1. indium zinc oxide (amorphous, 2 In per 1 Zn), In atom (bonded to 5 O and 1 H; to 5 O without the defect; 2.22 Å from the defect) at interstitial H (charge -1; as H on metal; nearest metals In at 1.9 Å, In at 2.0 Å, In at 2.2 Å, In at 3.0 Å and Zn at 3.3 Å): DFT (r2SCAN) (remark: such values missed their lab check, which had only other elements; a learned potential made the glass; usually not the lowest form at this charge; includes a lasting rearrangement of the glass) ¹¹⁵In NMR quadrupolar coupling parameter C_Q 160 MHz, quadrupolar asymmetry 0.43
2. Ti$_{2}$AlN [#194], vacancy-assisted tantalum migration, substituting for Al, as a complex with a vacant Al site: RPBE on r²SCAN geometries (remark: the same calculation in r2SCAN missed its lab check; diffusion in real samples may be far faster) Q with thermal equilibrium vacancies (relative to bulk Al) 3.79 eV